First-principles data

r2SCAN gives the calcium nickel copper antimonide Ca2Ni3CuSb4 in P-4m2, tetragonal a ρλ product along the least favorable axis of 23.9 ×10⁻¹⁶ Ω m².
r2SCAN predicts that the strontium calcium nickel boride Sr2CaNi7B2 in R-3m, rhombohedral has a ρλ product along the least favorable axis of 61.0 ×10⁻¹⁶ Ω m².
r2SCAN gives the Y-Ag-Al compound Y3Ag4Al2 in C2/m, monoclinic a ρλ product along the least favorable axis of 23.1 ×10⁻¹⁶ Ω m².
r2SCAN+U gives the silver plutonium fluoride Ag4PuF10 in I4/m, tetragonal a ρλ product along the least favorable axis of 151 ×10⁻¹⁶ Ω m² and a spin polarization P of the electric current of 100 %.
r2SCAN gives the Y-Ru-Rh-Al compound Y2RuRhAl in Imm2, orthorhombic a ρλ product along the least favorable axis of 24.1 ×10⁻¹⁶ Ω m².
r2SCAN predicts that the Mg-Zn-Al compound Mg16ZnAl12 in Cm, monoclinic has a ρλ product along the least favorable axis of 20.3 ×10⁻¹⁶ Ω m².
r2SCAN gives the Ba-Ca-In-Al compound Ba4CaInAl5 in P-6m2, hexagonal a ρλ product along the least favorable axis of 31.6 ×10⁻¹⁶ Ω m².
r2SCAN predicts that the Mn-Ni-Pd compound MnNi2Pd9 in P4/mmm, tetragonal has a ρλ product along the least favorable axis of 10.4 ×10⁻¹⁶ Ω m² and a spin polarization P of the electric current of 47 %.
r2SCAN gives palladium sesquioxide in Cmmm, orthorhombic a ρλ product along the least favorable axis of 60.6 ×10⁻¹⁶ Ω m² and a spin polarization P of the electric current of 9 %.
r2SCAN+rVV10 gives the Ir-Au-Bi compound Ir3AuBi8 in R-3, rhombohedral a ρλ product along the least favorable axis of 25.3 ×10⁻¹⁶ Ω m².
r2SCAN gives the barium bismuth palladium oxide Ba3BiPd2O9 in C2/c, monoclinic a ρλ product along the least favorable axis of 66.2 ×10⁻¹⁶ Ω m².
r2SCAN+rVV10 gives the gold tin telluride AuSn3Te4 in R3m, rhombohedral a ρλ product along the least favorable axis of 65.8 ×10⁻¹⁶ Ω m².
r2SCAN predicts that TaGeSi in P4/nmm, tetragonal has a ρλ product along the least favorable axis of 26.2 ×10⁻¹⁶ Ω m².
r2SCAN+rVV10 gives bismuth arsenide in R3m, rhombohedral a ρλ product along the least favorable axis of 970 ×10⁻¹⁶ Ω m².
r2SCAN predicts that the silver zirconium sulfide AgZr4S8 in R-3m, rhombohedral has a ρλ product along the least favorable axis of 208 ×10⁻¹⁶ Ω m².
r2SCAN gives NiCaBN in P4/nmm, tetragonal a ρλ product along the least favorable axis of 242 ×10⁻¹⁶ Ω m².
r2SCAN predicts that the Nb-Co-Ru compound NbCoRu2 in P4/mmm, tetragonal has a ρλ product along the least favorable axis of 8.65 ×10⁻¹⁶ Ω m².
r2SCAN gives SrCa8Ir2 in C2/m a ρλ product along the least favorable axis of 34.5 ×10⁻¹⁶ Ω m².
r2SCAN predicts that LaScIr in P4/nmm has a ρλ product along the least favorable axis of 13.3 ×10⁻¹⁶ Ω m².
r2SCAN gives the Sc-Ga compound Sc5Ga3 in P6_3/mcm, hexagonal a ρλ product along the least favorable axis of 27.1 ×10⁻¹⁶ Ω m².
r2SCAN gives the Au-Zn-Ga compound AuZn2Ga8 in C2/m, monoclinic a ρλ product along the least favorable axis of 20.2 ×10⁻¹⁶ Ω m².
r2SCAN gives the Ag-Au-Sn compound Ag4Au3Sn in Immm, orthorhombic a ρλ product along the least favorable axis of 13.7 ×10⁻¹⁶ Ω m².
r2SCAN predicts that the Ba-Pd compound Ba3Pd2 in R-3c, rhombohedral has a ρλ product along the least favorable axis of 56.6 ×10⁻¹⁶ Ω m² and a spin polarization P of the electric current of -21 %.
r2SCAN predicts that the Cr-Cu-Al compound CrCuAl2 in P4/mmm, tetragonal has a ρλ product along the least favorable axis of 15.6 ×10⁻¹⁶ Ω m².